Relaxed structures from a DFT study of an adatom of Ca on free-standing monolayer 2H-WSe2

They can include metastable forms and reference structures, such as a clean host or a free molecule. Learned potentials proposed many of the starting structures, and made any amorphous part.

A slab (CaSe72W36, charge +1, net moment 1 μB), relaxed in HSE06:
109
Lattice="19.7233 0 0 -9.8616 17.0809 0 0 0 19" pbc="T T F"
Se 3.288 1.897 6.732
Se 6.573 1.899 6.714
Se 9.862 1.898 6.706
Se 13.15 1.899 6.714
Se 16.436 1.897 6.732
Se -1.645 4.733 6.727
Se 1.646 4.733 6.728
Se 4.932 4.742 6.714
Se 8.218 4.744 6.705
Se 11.505 4.744 6.705
Se 14.792 4.742 6.714
Se -3.288 7.588 6.709
Se 0 7.583 6.713
Se 3.288 7.588 6.709
Se 6.576 7.59 6.706
Se 9.862 7.59 6.705
Se 13.148 7.59 6.706
Se -4.934 10.438 6.709
Se -1.645 10.437 6.706
Se 1.645 10.437 6.706
Se 4.934 10.438 6.709
Se 8.221 10.438 6.714
Se 11.503 10.438 6.714
Se -6.584 13.288 6.728
Se -3.294 13.288 6.713
Se 0 13.286 6.706
Se 3.294 13.288 6.713
Se 6.585 13.288 6.728
Se 9.862 13.284 6.733
Se -4.939 16.138 6.728
Se -1.646 16.133 6.709
Se 1.646 16.133 6.709
Se 4.939 16.138 6.728
Se 0 1.883 6.767
Se -8.23 16.138 6.767
Se 8.23 16.138 6.767
W 0 -0.001 8.446
W 3.299 0.014 8.404
W 6.58 0.002 8.378
W 9.862 0.001 8.369
W 13.144 0.002 8.378
W 16.424 0.014 8.404
W 1.662 2.849 8.404
W 8.221 2.849 8.37
W 11.503 2.849 8.37
W 18.061 2.849 8.404
W 4.939 2.85 8.384
W 14.785 2.85 8.384
W 0 5.69 8.385
W 3.293 5.696 8.378
W 6.578 5.694 8.37
W 9.862 5.693 8.367
W 13.145 5.694 8.37
W 16.431 5.696 8.378
W -1.645 8.539 8.37
W 1.645 8.539 8.37
W 4.932 8.539 8.369
W 8.219 8.536 8.37
W 11.505 8.536 8.37
W 14.791 8.539 8.37
W -3.288 11.386 8.37
W 0 11.386 8.367
W 3.288 11.386 8.37
W 6.575 11.38 8.378
W 9.862 11.378 8.385
W 13.149 11.38 8.378
W -4.933 14.235 8.385
W -1.643 14.235 8.37
W 1.644 14.235 8.37
W 4.934 14.235 8.385
W 8.225 14.216 8.404
W 11.499 14.216 8.404
Se 6.588 1.901 10.04
Se 9.862 1.898 10.033
Se 13.135 1.901 10.04
Se 8.222 4.746 10.032
Se 11.502 4.746 10.032
Se 4.942 4.754 10.04
Se 14.782 4.754 10.04
Se -3.29 7.597 10.035
Se 0 7.598 10.036
Se 3.29 7.597 10.035
Se 6.576 7.59 10.033
Se 9.862 7.586 10.032
Se 13.148 7.59 10.033
Se -4.926 10.432 10.035
Se -1.642 10.438 10.031
Se 1.642 10.438 10.031
Se 4.926 10.432 10.035
Se 8.215 10.423 10.04
Se 11.509 10.423 10.04
Se -3.281 13.281 10.036
Se 0 13.283 10.031
Se 3.281 13.281 10.036
Se -1.636 16.13 10.035
Se 1.637 16.13 10.035
Se 0 1.945 10.076
Se 3.313 1.912 10.069
Se 16.41 1.912 10.069
Se -1.654 4.765 10.051
Se 1.654 4.765 10.05
Se -6.561 13.265 10.051
Se 6.562 13.265 10.051
Se 9.862 13.255 10.069
Se -8.176 16.107 10.076
Se -4.907 16.13 10.051
Se 4.908 16.13 10.05
Se 8.176 16.107 10.077
Ca 0 -0.002 12.295

A slab (CaSe72W36), relaxed in HSE06:
109
Lattice="19.7233 0 0 -9.8616 17.0809 0 0 0 19" pbc="T T F"
Se 3.283 1.897 6.649
Se 6.571 1.901 6.63
Se 9.861 1.898 6.623
Se 13.151 1.901 6.631
Se 16.439 1.897 6.65
Se -1.644 4.727 6.65
Se 1.643 4.727 6.65
Se 4.931 4.742 6.632
Se 8.217 4.745 6.623
Se 11.505 4.745 6.623
Se 14.791 4.742 6.631
Se -3.287 7.588 6.629
Se 0 7.582 6.633
Se 3.286 7.588 6.63
Se 6.573 7.592 6.625
Se 9.861 7.592 6.623
Se 13.148 7.592 6.623
Se -4.935 10.441 6.628
Se -1.645 10.438 6.627
Se 1.645 10.438 6.628
Se 4.933 10.441 6.63
Se 8.22 10.439 6.631
Se 11.501 10.44 6.63
Se -6.591 13.295 6.647
Se -3.296 13.29 6.631
Se 0 13.287 6.626
Se 3.295 13.29 6.632
Se 6.589 13.294 6.649
Se 9.86 13.289 6.649
Se -4.947 16.142 6.647
Se -1.648 16.134 6.627
Se 1.647 16.134 6.628
Se 4.946 16.141 6.649
Se -0.001 1.872 6.675
Se -8.242 16.146 6.676
Se 8.24 16.146 6.675
W 3.283 0.015 8.319
W 6.577 0.005 8.294
W 9.861 0.002 8.287
W 13.145 0.006 8.295
W 16.44 0.015 8.321
W 1.652 2.837 8.321
W 8.22 2.849 8.287
W 11.502 2.849 8.287
W 18.069 2.836 8.321
W 4.937 2.852 8.298
W 14.785 2.851 8.298
W 0 5.69 8.305
W 3.293 5.694 8.297
W 6.577 5.696 8.288
W 9.861 5.694 8.284
W 13.145 5.696 8.287
W 16.429 5.695 8.296
W -1.644 8.539 8.29
W 1.643 8.539 8.291
W 4.931 8.54 8.289
W 8.218 8.537 8.288
W 11.504 8.537 8.287
W 14.791 8.54 8.287
W -3.289 11.389 8.288
W -0.001 11.388 8.287
W 3.288 11.389 8.291
W 6.576 11.382 8.296
W 9.861 11.379 8.298
W 13.145 11.382 8.294
W -4.936 14.237 8.302
W -1.646 14.235 8.288
W 1.644 14.235 8.289
W 4.934 14.236 8.304
W 8.232 14.231 8.321
W 11.49 14.23 8.319
W -0.002 0.001 8.371
Se 9.861 1.899 9.95
Se 8.221 4.747 9.948
Se 11.501 4.747 9.948
Se 9.861 7.588 9.948
Se 13.147 7.591 9.95
Se -1.644 10.44 9.949
Se 1.642 10.44 9.95
Se -0.001 13.285 9.948
Se -0.001 1.931 10.018
Se 3.309 1.911 9.99
Se 6.584 1.904 9.956
Se 13.138 1.904 9.956
Se 16.413 1.911 9.991
Se -1.653 4.757 9.966
Se 1.651 4.757 9.967
Se 4.941 4.75 9.957
Se 14.781 4.751 9.956
Se -3.29 7.596 9.952
Se -0.001 7.596 9.956
Se 3.289 7.595 9.953
Se 6.575 7.591 9.952
Se -4.93 10.436 9.951
Se 4.928 10.436 9.953
Se 8.218 10.427 9.957
Se 11.505 10.427 9.956
Se -6.569 13.273 9.965
Se -3.285 13.284 9.953
Se 3.283 13.284 9.955
Se 6.568 13.273 9.966
Se 9.861 13.26 9.99
Se -8.19 16.116 10.014
Se -4.917 16.133 9.965
Se -1.641 16.132 9.95
Se 1.638 16.133 9.951
Se 4.915 16.134 9.966
Se 8.189 16.116 10.018
Ca 19.719 -0.001 12.377

A slab (CaSe72W36), relaxed in HSE06:
109
Lattice="19.7233 0 0 -9.8616 17.0809 0 0 0 19" pbc="T T F"
Se 3.284 1.896 6.648
Se 6.572 1.9 6.631
Se 9.861 1.897 6.624
Se 13.151 1.9 6.631
Se 16.438 1.896 6.648
Se -1.644 4.727 6.648
Se 1.643 4.727 6.648
Se 4.931 4.741 6.631
Se 8.218 4.744 6.623
Se 11.505 4.744 6.623
Se 14.791 4.741 6.631
Se -3.287 7.587 6.629
Se 0 7.582 6.633
Se 3.286 7.587 6.629
Se 6.574 7.591 6.624
Se 9.861 7.591 6.623
Se 13.149 7.591 6.624
Se -4.934 10.44 6.63
Se -1.645 10.437 6.629
Se 1.645 10.437 6.629
Se 4.933 10.44 6.629
Se 8.221 10.439 6.631
Se 11.502 10.439 6.631
Se -6.59 13.293 6.648
Se -3.295 13.289 6.633
Se 0 13.286 6.629
Se 3.295 13.289 6.633
Se 6.589 13.294 6.648
Se 9.861 13.288 6.648
Se -4.946 16.14 6.649
Se -1.647 16.133 6.63
Se 1.647 16.133 6.63
Se 4.946 16.14 6.649
Se 0 1.871 6.673
Se -8.241 16.145 6.673
Se 8.241 16.145 6.673
W 3.282 0.014 8.319
W 6.578 0.005 8.296
W 9.861 0.001 8.289
W 13.145 0.005 8.296
W 16.44 0.014 8.319
W 1.654 2.835 8.319
W 8.221 2.849 8.288
W 11.502 2.849 8.288
W 18.069 2.836 8.319
W 4.938 2.85 8.298
W 14.785 2.85 8.298
W 0 5.689 8.304
W 3.293 5.694 8.296
W 6.577 5.695 8.287
W 9.861 5.693 8.284
W 13.145 5.695 8.288
W 16.43 5.694 8.296
W -1.644 8.539 8.291
W 1.643 8.539 8.291
W 4.932 8.539 8.288
W 8.218 8.537 8.287
W 11.504 8.537 8.287
W 14.791 8.539 8.288
W -3.289 11.388 8.291
W 0 11.387 8.289
W 3.288 11.388 8.291
W 6.577 11.381 8.296
W 9.861 11.379 8.297
W 13.146 11.381 8.296
W -4.935 14.236 8.304
W -1.645 14.234 8.291
W 1.645 14.234 8.291
W 4.934 14.236 8.304
W 8.232 14.23 8.319
W 11.49 14.23 8.319
W 0 0 8.369
Se 8.221 4.746 9.948
Se 11.502 4.746 9.948
Se 9.861 7.587 9.948
Se 0 1.93 10.015
Se 3.309 1.91 9.99
Se 6.584 1.904 9.956
Se 9.861 1.899 9.951
Se 13.139 1.904 9.956
Se 16.414 1.91 9.99
Se 4.941 4.75 9.956
Se 14.782 4.75 9.956
Se -1.652 4.755 9.965
Se 1.651 4.755 9.965
Se -3.29 7.594 9.953
Se 0 7.594 9.956
Se 3.289 7.594 9.953
Se 6.576 7.59 9.951
Se 13.147 7.59 9.951
Se -4.93 10.434 9.953
Se -1.644 10.438 9.951
Se 1.643 10.438 9.951
Se 4.929 10.434 9.953
Se 8.218 10.426 9.956
Se 11.504 10.426 9.956
Se -6.569 13.272 9.966
Se -3.285 13.283 9.956
Se 0 13.284 9.951
Se 3.284 13.283 9.956
Se 6.569 13.272 9.965
Se 9.861 13.259 9.99
Se -8.191 16.115 10.015
Se -4.918 16.133 9.966
Se -1.64 16.132 9.953
Se 1.64 16.132 9.953
Se 4.917 16.133 9.965
Se 8.19 16.115 10.016
Ca 0 0.001 12.377

A slab (CaSe72W36, charge -1, net moment 1 μB), relaxed in HSE06:
109
Lattice="19.7233 0 0 -9.8616 17.0809 0 0 0 19" pbc="T T F"
Se -8.167 16.101 6.658
Se 3.276 1.864 6.815
Se 6.573 1.896 6.786
Se 9.853 1.897 6.787
Se 13.131 1.902 6.793
Se 16.395 1.922 6.794
Se -1.649 4.743 6.785
Se 1.637 4.71 6.801
Se 4.92 4.727 6.799
Se 8.211 4.746 6.787
Se 11.497 4.75 6.785
Se 14.78 4.758 6.794
Se -3.288 7.59 6.789
Se 0.002 7.576 6.798
Se 3.287 7.582 6.791
Se 6.573 7.593 6.788
Se 9.857 7.598 6.788
Se 13.145 7.6 6.788
Se -4.927 10.44 6.787
Se -1.64 10.436 6.789
Se 1.649 10.435 6.787
Se 4.939 10.443 6.791
Se 11.506 10.441 6.787
Se 8.228 10.456 6.799
Se -6.592 13.296 6.829
Se -3.289 13.286 6.786
Se 0.004 13.284 6.789
Se 3.301 13.291 6.798
Se 6.601 13.308 6.8
Se 9.885 13.311 6.815
Se -4.949 16.142 6.829
Se -1.643 16.127 6.785
Se 1.644 16.133 6.789
Se 4.929 16.137 6.784
Se -0.036 1.829 6.893
Se 8.261 16.198 6.894
W 8.212 2.848 8.449
W 11.488 2.854 8.449
W 6.569 5.694 8.45
W 9.855 5.698 8.447
W 13.135 5.705 8.449
W -4.929 8.544 8.449
W 4.933 8.54 8.449
W 8.215 8.545 8.45
W 11.502 8.546 8.45
W 0.007 11.384 8.448
W 3.29 11.385 8.45
W -1.644 14.229 8.45
W 1.645 14.236 8.449
W -0.003 17.077 8.448
W 6.6 0.013 8.455
W 16.345 0.068 8.474
W 1.658 2.838 8.477
W 4.945 2.828 8.462
W 14.763 2.863 8.459
W 17.975 2.891 8.474
W -3.284 5.7 8.456
W -0.003 5.675 8.461
W 3.278 5.685 8.456
W -1.645 8.538 8.45
W 1.647 8.539 8.45
W -3.283 11.39 8.45
W 6.577 11.4 8.456
W 9.885 11.385 8.462
W 13.15 11.36 8.456
W -4.914 14.224 8.463
W 4.945 14.247 8.461
W 8.233 14.226 8.476
W -8.217 14.342 8.483
W -9.601 16.932 8.51
W -6.67 17.026 8.482
W 3.284 17.075 8.455
Se -0.037 1.887 10.087
Se 3.297 1.885 10.142
Se 6.586 1.898 10.123
Se 9.854 1.898 10.109
Se 13.119 1.904 10.114
Se 16.373 1.934 10.15
Se 1.644 4.737 10.128
Se 4.928 4.737 10.112
Se 8.214 4.747 10.108
Se -1.655 4.767 10.143
Se 11.494 4.751 10.11
Se 14.773 4.767 10.114
Se -3.29 7.597 10.113
Se 0.002 7.588 10.108
Se 3.288 7.59 10.111
Se 6.573 7.592 10.11
Se 9.857 7.594 10.109
Se 13.145 7.599 10.11
Se -4.921 10.435 10.116
Se -1.638 10.437 10.108
Se 1.647 10.436 10.111
Se 4.933 10.439 10.111
Se 8.223 10.444 10.112
Se 11.511 10.429 10.124
Se -6.569 13.273 10.106
Se -3.277 13.279 10.121
Se 0.004 13.282 10.108
Se 3.291 13.286 10.108
Se 6.581 13.289 10.128
Se 9.877 13.283 10.142
Se -4.918 16.135 10.105
Se -1.636 16.126 10.115
Se 1.637 16.131 10.112
Se 4.905 16.131 10.143
Se 8.21 16.17 10.085
Se -8.11 16.068 10.358
Ca 19.63 0.049 12.342

A slab (CaSe72W36, charge -1, net moment 1 μB), relaxed in HSE06:
109
Lattice="19.7233 0 0 -9.8616 17.0809 0 0 0 19" pbc="T T F"
Se 0 1.877 6.65
Se 3.286 1.896 6.625
Se 6.574 1.899 6.609
Se 9.862 1.898 6.604
Se 13.15 1.899 6.609
Se 16.438 1.896 6.625
Se -1.645 4.73 6.625
Se 1.645 4.73 6.625
Se 4.932 4.743 6.609
Se 8.218 4.744 6.603
Se 11.506 4.744 6.603
Se 14.792 4.743 6.609
Se -3.287 7.588 6.608
Se 0 7.584 6.612
Se 3.287 7.588 6.608
Se 6.575 7.591 6.604
Se 9.862 7.591 6.603
Se 13.148 7.591 6.604
Se -4.933 10.44 6.608
Se -1.645 10.437 6.607
Se 1.645 10.437 6.607
Se 4.933 10.44 6.608
Se 8.22 10.438 6.609
Se 11.504 10.438 6.609
Se -6.587 13.291 6.625
Se -3.293 13.288 6.612
Se 0 13.286 6.607
Se 3.293 13.288 6.612
Se 6.587 13.291 6.625
Se 9.862 13.287 6.626
Se -8.236 16.142 6.65
Se -4.943 16.139 6.625
Se -1.647 16.132 6.608
Se 1.647 16.132 6.608
Se 4.943 16.14 6.625
Se 8.236 16.141 6.65
W 0 -0.001 8.336
W 3.287 0.012 8.292
W 6.579 0.004 8.271
W 9.862 0 8.264
W 13.144 0.004 8.271
W 16.436 0.012 8.292
W 1.655 2.84 8.292
W 8.22 2.848 8.264
W 11.503 2.848 8.264
W 18.068 2.84 8.292
W 4.939 2.851 8.272
W 14.784 2.851 8.272
W 0 5.69 8.278
W 3.293 5.695 8.271
W 6.577 5.694 8.264
W 9.862 5.693 8.261
W 13.146 5.694 8.264
W 16.43 5.695 8.271
W -4.931 8.54 8.265
W -1.644 8.539 8.267
W 1.644 8.539 8.267
W 4.931 8.54 8.264
W 8.219 8.537 8.264
W 11.504 8.537 8.264
W -3.288 11.386 8.267
W 0 11.387 8.265
W 3.288 11.386 8.267
W 6.576 11.381 8.271
W 9.862 11.378 8.273
W 13.147 11.381 8.271
W -4.934 14.235 8.278
W -1.644 14.235 8.267
W 1.644 14.235 8.267
W 4.934 14.235 8.278
W 8.229 14.227 8.293
W 11.494 14.227 8.293
Se 6.584 1.902 9.929
Se 9.862 1.9 9.923
Se 13.139 1.902 9.929
Se 8.221 4.746 9.922
Se 11.503 4.746 9.922
Se -1.652 4.756 9.938
Se 1.652 4.756 9.937
Se 4.94 4.75 9.929
Se 14.783 4.75 9.929
Se -3.289 7.594 9.926
Se 0 7.595 9.928
Se 3.289 7.594 9.926
Se 6.576 7.59 9.923
Se 9.862 7.588 9.922
Se 13.147 7.59 9.923
Se -4.929 10.435 9.926
Se -1.644 10.438 9.924
Se 1.644 10.438 9.924
Se 4.929 10.435 9.926
Se 8.217 10.427 9.929
Se 11.506 10.427 9.929
Se -6.569 13.272 9.938
Se -3.284 13.283 9.928
Se 0 13.285 9.924
Se 3.284 13.283 9.928
Se 6.569 13.272 9.938
Se -4.917 16.133 9.938
Se -1.64 16.131 9.926
Se 1.64 16.131 9.926
Se 4.917 16.133 9.938
Se 0 1.929 9.976
Se 3.308 1.909 9.957
Se 16.416 1.909 9.957
Se 9.862 13.261 9.957
Se -8.19 16.116 9.976
Se 8.19 16.115 9.976
Ca -0.002 0.004 12.397

A slab (CaSe72W36, charge -2), relaxed in HSE06:
109
Lattice="19.7233 0 0 -9.8616 17.0809 0 0 0 19" pbc="T T F"
Se -8.167 16.098 6.549
Se 3.271 1.862 6.717
Se 6.568 1.893 6.685
Se 9.853 1.895 6.682
Se 13.133 1.9 6.687
Se 16.401 1.918 6.699
Se -1.644 4.742 6.679
Se 1.638 4.704 6.703
Se 4.918 4.728 6.691
Se 8.209 4.745 6.682
Se 11.499 4.748 6.679
Se 14.782 4.756 6.687
Se -3.287 7.585 6.688
Se 0.003 7.574 6.696
Se 3.286 7.582 6.686
Se 6.571 7.593 6.684
Se 9.856 7.599 6.681
Se 13.146 7.6 6.682
Se -4.926 10.441 6.68
Se -1.639 10.434 6.685
Se 1.651 10.434 6.683
Se 4.938 10.444 6.686
Se 11.506 10.446 6.684
Se 8.226 10.457 6.691
Se -6.588 13.296 6.719
Se -3.287 13.285 6.682
Se 0.006 13.283 6.685
Se 3.304 13.291 6.696
Se 6.606 13.311 6.702
Se 9.884 13.317 6.717
Se -4.95 16.14 6.722
Se -1.642 16.126 6.679
Se 1.65 16.134 6.688
Se 4.934 16.134 6.68
Se -0.043 1.831 6.785
Se 8.261 16.205 6.79
W 8.211 2.847 8.342
W 11.491 2.852 8.342
W 6.565 5.692 8.343
W 9.857 5.697 8.339
W 13.136 5.704 8.342
W -4.929 8.547 8.342
W -1.643 8.538 8.345
W 1.648 8.539 8.346
W 4.93 8.541 8.345
W 8.215 8.548 8.343
W 11.501 8.546 8.342
W -3.283 11.388 8.344
W 0.009 11.382 8.343
W 3.291 11.384 8.346
W 13.156 11.365 8.35
W -1.642 14.23 8.344
W 1.647 14.234 8.346
W -0.004 17.075 8.343
W 6.6 0.005 8.35
W 16.345 0.06 8.377
W 1.642 2.828 8.377
W 4.941 2.834 8.355
W 14.76 2.864 8.352
W 17.982 2.897 8.377
W -3.28 5.69 8.351
W -0.005 5.673 8.359
W 3.284 5.687 8.352
W 6.578 11.395 8.352
W 9.878 11.385 8.354
W -4.914 14.224 8.356
W 4.946 14.248 8.359
W 8.234 14.242 8.377
W -8.2 14.344 8.378
W -9.599 16.938 8.404
W -6.671 17.008 8.379
W 3.293 17.076 8.352
Se -0.043 1.874 9.992
Se 3.295 1.877 10.034
Se 6.581 1.896 10.013
Se 9.854 1.897 10.001
Se 13.121 1.906 10.011
Se 16.376 1.933 10.048
Se 1.645 4.732 10.024
Se 4.928 4.736 10.01
Se 8.213 4.747 10
Se -1.652 4.768 10.047
Se 11.496 4.75 10.001
Se 14.772 4.764 10.01
Se -3.29 7.593 10.003
Se 0.003 7.587 10.004
Se 3.288 7.591 10.009
Se 6.574 7.591 10.002
Se 9.858 7.595 10
Se 13.145 7.599 10.001
Se -4.92 10.435 10.01
Se -1.638 10.436 10.002
Se 1.648 10.436 10.007
Se 4.932 10.438 10.009
Se 8.224 10.444 10.009
Se 11.51 10.433 10.013
Se -6.565 13.275 10.006
Se -3.277 13.279 10.013
Se 0.005 13.281 10.003
Se 3.292 13.285 10.005
Se 6.586 13.29 10.025
Se 9.883 13.288 10.033
Se -4.92 16.131 10.004
Se -1.635 16.124 10.012
Se 1.641 16.133 10.004
Se 4.907 16.128 10.047
Se 8.224 16.183 9.989
Se -8.125 16.073 10.259
Ca 19.587 0.088 12.451

A slab (CaSe72W36, charge -2), relaxed in HSE06:
109
Lattice="19.7233 0 0 -9.8616 17.0809 0 0 0 19" pbc="T T F"
Se 8.219 16.085 6.582
Se -0.001 1.864 6.845
Se 3.297 1.91 6.782
Se 6.577 1.895 6.775
Se 9.858 1.895 6.775
Se 13.139 1.91 6.783
Se 16.437 1.864 6.846
Se -1.644 4.69 6.823
Se 1.634 4.741 6.783
Se 8.218 4.748 6.773
Se 14.802 4.741 6.783
Se 4.929 4.75 6.78
Se 11.507 4.751 6.78
Se -3.285 7.566 6.803
Se -0.002 7.566 6.803
Se 3.286 7.587 6.783
Se 6.573 7.597 6.773
Se 9.863 7.597 6.773
Se 13.15 7.587 6.783
Se -4.931 10.434 6.781
Se -1.644 10.424 6.783
Se 1.644 10.434 6.781
Se 4.932 10.445 6.776
Se 8.218 10.438 6.768
Se 11.505 10.445 6.776
Se -6.585 13.294 6.773
Se -3.291 13.281 6.781
Se 0.003 13.281 6.781
Se 3.298 13.294 6.773
Se 6.595 13.299 6.796
Se 9.842 13.299 6.796
Se -4.935 16.13 6.77
Se -1.644 16.129 6.775
Se 1.648 16.13 6.77
Se -8.263 16.17 6.834
Se 4.977 16.171 6.834
W 3.33 0.034 8.448
W 13.106 0.034 8.448
W 8.218 2.849 8.433
W 4.943 2.85 8.439
W 11.493 2.851 8.44
W 3.279 5.692 8.446
W 6.579 5.701 8.434
W 9.857 5.702 8.434
W 13.157 5.692 8.446
W 1.649 8.539 8.445
W 4.932 8.546 8.437
W 8.218 8.545 8.434
W 11.504 8.546 8.437
W 14.787 8.539 8.445
W -6.575 11.395 8.438
W -3.285 11.381 8.44
W -0.002 11.381 8.44
W 3.288 11.395 8.438
W 6.586 11.371 8.438
W 9.85 11.371 8.438
W -4.938 14.234 8.438
W -1.644 14.233 8.436
W 1.651 14.234 8.438
W 4.933 14.225 8.442
W 11.504 14.225 8.441
W 8.218 14.355 8.449
W -3.288 17.071 8.436
W 0.001 17.071 8.436
W 18.079 2.828 8.509
W 1.702 2.878 8.459
W 14.734 2.878 8.459
W 0.007 5.667 8.469
W 16.429 5.667 8.469
W -1.644 8.533 8.454
W 6.808 16.965 8.46
W 9.63 16.966 8.46
Se 0.051 1.84 10.123
Se 16.385 1.839 10.123
Se 3.323 1.907 10.117
Se 6.584 1.895 10.096
Se 9.852 1.895 10.096
Se 13.113 1.908 10.117
Se 1.661 4.749 10.142
Se 8.218 4.748 10.094
Se 14.775 4.749 10.142
Se 4.942 4.751 10.099
Se 11.494 4.751 10.099
Se -3.293 7.591 10.111
Se 0.006 7.591 10.111
Se 3.295 7.594 10.102
Se 6.577 7.597 10.095
Se 9.859 7.597 10.096
Se 13.141 7.594 10.102
Se -4.934 10.441 10.1
Se -1.644 10.437 10.106
Se 1.647 10.441 10.1
Se 4.933 10.444 10.099
Se 8.218 10.434 10.104
Se 11.504 10.444 10.099
Se -6.582 13.291 10.104
Se -3.289 13.284 10.095
Se 0.002 13.284 10.095
Se 3.295 13.291 10.104
Se 6.587 13.29 10.093
Se 9.849 13.29 10.093
Se -4.925 16.126 10.11
Se -1.644 16.129 10.097
Se 1.638 16.125 10.111
Se -8.249 16.152 10.066
Se 4.962 16.153 10.066
Se -1.644 4.74 10.161
Se 8.219 16.087 10.353
Ca 18.08 2.582 12.418

A slab (CaSe72W36, charge -1, net moment 1 μB), relaxed in HSE06:
109
Lattice="19.7233 0 0 -9.8616 17.0809 0 0 0 19" pbc="T T F"
Se 8.218 16.059 6.674
Se 8.218 4.747 6.849
Se 6.575 7.596 6.85
Se 9.861 7.596 6.85
Se 8.218 10.44 6.842
Se -6.58 13.291 6.843
Se 3.293 13.291 6.843
Se -4.932 16.129 6.844
Se -1.643 16.128 6.848
Se 1.645 16.129 6.844
Se 0.006 1.867 6.912
Se 3.304 1.908 6.855
Se 6.579 1.894 6.852
Se 9.857 1.894 6.852
Se 13.132 1.908 6.855
Se 16.43 1.868 6.912
Se -1.643 4.7 6.898
Se 1.639 4.736 6.86
Se 4.933 4.749 6.857
Se 11.504 4.749 6.857
Se 14.797 4.736 6.86
Se -3.287 7.573 6.868
Se 0 7.573 6.868
Se 3.287 7.585 6.857
Se 13.15 7.585 6.857
Se -4.932 10.434 6.852
Se -1.643 10.425 6.854
Se 1.645 10.434 6.852
Se 4.932 10.442 6.853
Se 11.504 10.442 6.853
Se -3.29 13.281 6.852
Se 0.003 13.281 6.852
Se 6.582 13.293 6.863
Se 9.854 13.293 6.863
Se -8.26 16.169 6.905
Se 4.973 16.169 6.905
W 3.332 0.033 8.52
W 13.104 0.032 8.52
W 4.945 2.85 8.517
W 8.218 2.848 8.511
W 11.492 2.85 8.517
W 1.709 2.867 8.535
W 14.728 2.867 8.535
W 0.014 5.681 8.538
W 3.283 5.69 8.523
W 6.581 5.7 8.512
W 9.856 5.7 8.512
W 13.153 5.69 8.523
W 16.422 5.681 8.538
W -1.643 8.532 8.523
W 1.648 8.539 8.518
W 4.932 8.541 8.512
W 8.218 8.547 8.51
W 11.504 8.541 8.512
W 14.788 8.539 8.518
W -6.573 11.395 8.51
W -3.286 11.38 8.512
W -0.001 11.38 8.512
W 3.286 11.395 8.51
W 6.585 11.379 8.512
W 9.851 11.379 8.512
W -4.937 14.232 8.51
W -1.643 14.231 8.509
W 1.65 14.232 8.51
W 4.928 14.222 8.512
W 11.508 14.222 8.512
W 8.218 14.308 8.524
W 6.8 16.975 8.522
W 9.635 16.975 8.522
W -3.286 17.069 8.512
W 0 17.069 8.512
W 18.08 2.823 8.57
Se -8.255 16.152 10.129
Se 4.967 16.151 10.129
Se 0.06 1.841 10.194
Se 16.377 1.841 10.194
Se 3.329 1.902 10.194
Se 6.586 1.892 10.173
Se 9.85 1.892 10.173
Se 13.107 1.901 10.194
Se 1.659 4.746 10.209
Se 8.218 4.746 10.173
Se 14.777 4.746 10.209
Se -1.643 4.756 10.202
Se 4.945 4.75 10.177
Se 11.492 4.75 10.177
Se -3.295 7.598 10.185
Se 0.008 7.598 10.185
Se 3.294 7.594 10.177
Se 6.578 7.597 10.172
Se 9.859 7.597 10.172
Se 13.142 7.594 10.177
Se -4.934 10.442 10.173
Se -1.643 10.437 10.176
Se 1.647 10.442 10.173
Se 4.932 10.443 10.169
Se 8.218 10.438 10.179
Se 11.504 10.443 10.169
Se -6.578 13.289 10.177
Se -3.289 13.282 10.168
Se 0.002 13.282 10.168
Se 3.291 13.289 10.177
Se 6.574 13.286 10.168
Se 9.862 13.286 10.168
Se -4.924 16.123 10.184
Se -1.643 16.125 10.173
Se 1.637 16.122 10.184
Se 8.218 16.063 10.388
Ca 18.08 2.709 12.326
